Calculations on W₅NbAl₂ [P-4m2] with mBEEF yield a N(E) within ~0.2 eV of EF of 0.279 states/eV per atom.

Calculations on Zr₆CdAg [Pm-3] with r2SCAN+SOC yield a N(E) within ~0.2 eV of EF of 1.083 states/eV per atom.

Calculations on AlB2-type ScB₂ (under biaxial strain of -1.6% in the (0001) plane) with HSE12s yield a N(E) within ~0.2 eV of EF of 0.230 states/eV per atom, a mean carrier speed at the Fermi energy of 7.324 10⁵ m/s, an energy relative to the unstrained structure of 9.421 meV/atom and a mean in-plane normal stress in the tension-positive convention of -9.831 GPa.

With r2SCAN+rVV10, we obtain for Zn₂Al [I4/mmm] a N(E) within ~0.2 eV of EF of 0.236 states/eV per atom and a mean carrier speed at the Fermi energy of 14.63 10⁵ m/s.

Calculations on IrSi2 [Pnnm] with TM yield a N(E) within ~0.2 eV of EF of 0.314 states/eV per atom.

With r2SCAN+rVV10, we obtain for CuAsTe [Pmn2₁] a N(E) within ~0.2 eV of EF of 0.403 states/eV per atom.

With HSE06 hybrid DFT, we obtain for SrAgCu₂ [R-3m] a N(E) within ~0.2 eV of EF of 0.321 states/eV per atom and a mean carrier speed at the Fermi energy of 7.764 10⁵ m/s.

Calculations on NbCuZn [P-6m2] with revTPSS yield a N(E) within ~0.2 eV of EF of 0.630 states/eV per atom and a mean carrier speed at the Fermi energy of 3.309 10⁵ m/s.

Calculations on Cu₄Si [I4/m] (ε_[001] = +0.75%, uniaxial) with r2SCAN meta-GGA yield a N(E) within ~0.2 eV of EF of 0.248 states/eV per atom, an energy relative to the unstrained structure of 0.232 meV/atom and an applied uniaxial stress (σ > 0 for tension) of 0.802 GPa.

With rSCAN, we obtain for BaMgPd₂Ag₂ [P-3m1] a N(E) within ~0.2 eV of EF of 0.385 states/eV per atom.

Calculations on MnInAl [P42/mmc] with HSE12s (remark: not the ground state) yield a N(E) within ~0.2 eV of EF of 0.411 states/eV per atom, a DOS spin polarization near EF of -8.11 % and a largest atomic spin magnetic moment of 4.271 Bohr magnetons.

Calculations on Mg₄LaY [F-43m] with DFT-LDA yield a N(E) within ~0.2 eV of EF of 1.134 states/eV per atom.

Calculations on CuPd [P-6m2] with revTPSS yield a N(E) within ~0.2 eV of EF of 0.482 states/eV per atom and a mean carrier speed at the Fermi energy of 6.105 10⁵ m/s.

Calculations on ordered LaIn₀.₅Ga₀.₅ [Fm-3m] with DFT-LDA yield a N(E) within ~0.2 eV of EF of 0.657 states/eV per atom and a mean carrier speed at the Fermi energy of 3.267 10⁵ m/s.

With DFT (PBEsol), we obtain for RhNiAl₂ [Cm] a N(E) within ~0.2 eV of EF of 0.403 states/eV per atom, a mean carrier speed at the Fermi energy of 4.695 10⁵ m/s, an arithmetic mean of the Voigt and Reuss shear moduli of 87.40 GPa, a Hill Young's modulus EH of 225.7 GPa, a polarization-averaged intraband plasma energy of 4.789 eV and an orientationally averaged ρλ figure of merit of 12.29 10⁻¹⁶ Ω m².

Calculations on WFe2 [Fd-3m] with optB86b-vdW yield a N(E) within ~0.2 eV of EF of 1.350 states/eV per atom, a DOS spin polarization near EF of 13.17 % and a largest atomic spin magnetic moment of 1.027 Bohr magnetons.